crystal  symmetry  system  functional  remark  result
monoclinic ZrO2  P21/c  Ti on Zr's site next to a vacancy of O, charge 0, spin 1, on the O site with 3 Zr at a mean 2.09 Å, about C1 symmetry, nucleus: O with 4 Zr at 2.10 to 2.28 Å, 4.92 Å from the atom with the most spin  DD-PBE0 on HSE06 geometries  the sign means little, as η is near 1  quadrupole coupling eQVzz/h of ¹⁷O 0.65 MHz
hafnium zirconium oxide HfZrO₄  Pc  W dopant on a Hf site, polar orthorhombic phase, Hf and Zr in alternate (001) planes, charge -1, spin 3/2, about C1 symmetry, nucleus: O with 1 Zr at 2.11 Å, 1 Hf at 2.12 Å and 1 W at 2.13 Å, 2.13 Å from the atom with the most spin  HSE06  the sign means little, as η is near 1  quadrupole coupling eQVzz/h of ¹⁷O 2.14 MHz; field-gradient asymmetry η 0.98
monoclinic HfO2  P21/c  In on Hf's site next to Zr on Hf's site, charge +1, spin 1, about C1 symmetry, nucleus: O with 1 Zr at 2.04 Å and 2 Hf at 2.08 to 2.16 Å, 2.67 Å from the atom with the most spin  r²SCAN on HSE06 geometries  -  quadrupole coupling eQVzz/h of ¹⁷O -1.87 MHz; net spin on the atom (in its Voronoi cell) 0.107 electrons
tetragonal SrTiO₃  I4/mcm  vanadium dopant on a Ti site, charge 0, spin 1/2, about C1 symmetry, nucleus: O with 1 V at 1.94 Å, 1 Ti at 1.95 Å and 2 Sr at 2.64 to 2.67 Å, 1.94 Å from the atom with the most spin  r²SCAN on HSE06 geometries  some of the distortion may be the host's own  quadrupole coupling eQVzz/h of ¹⁷O -2.02 MHz; net spin on the atom (in its Voronoi cell) 0.019 electrons
zincite (ZnO)  -  defect pair of a N dopant on an O site and a Cu dopant on a Zn site, charge +3, spin 1/2, about Cs symmetry, nucleus: O with 4 Zn at 1.90 to 2.02 Å, 3.02 Å from the atom with the most spin, mean of 2 alike  r²SCAN on HSE06 geometries  may be spin-contaminated  quadrupole coupling eQVzz/h of ¹⁷O -1.60 MHz; net spin on the atom (in its Voronoi cell) 0.005 electrons
theta-Al₂O₃  -  defect pair of a Mg dopant on an Al site and a Ga dopant on an Al site, charge +1, spin 1, on the Al site with 4 O at a mean 1.77 Å and the Al site with 6 O at a mean 1.93 Å, about C1 symmetry, nucleus: O with 2 Al at 1.83 to 1.97 Å and 1 Mg at 2.12 Å, with the most spin  r²SCAN on HSE06 geometries  -  quadrupole coupling eQVzz/h of ¹⁷O -10.0 MHz; net spin on the atom (in its Voronoi cell) 0.621 electrons
bixbyite In₂O₃  -  defect pair of a F interstitial and a Zn dopant on an In site, charge -1, spin 1/2, on the In site with 6 O at a mean 2.18 Å, about C1 symmetry, nucleus: O with 3 In at 2.11 to 2.17 Å and 1 Zn at 2.28 Å, 2.63 Å from the atom with the most spin  r²SCAN on HSE06 geometries  the sign means little, as η is near 1  quadrupole coupling eQVzz/h of ¹⁷O 0.77 MHz
alpha-quartz SiO₂  -  defect pair of a K interstitial and a B dopant on a Si site, charge +1, spin 1/2, about C1 symmetry, nucleus: O with 2 Si at 1.59 to 1.62 Å, 2.6 Å from the atom with the most spin  r²SCAN on HSE06 geometries  -  quadrupole coupling eQVzz/h of ¹⁷O -4.54 MHz; net spin on the atom (in its Voronoi cell) 0.026 electrons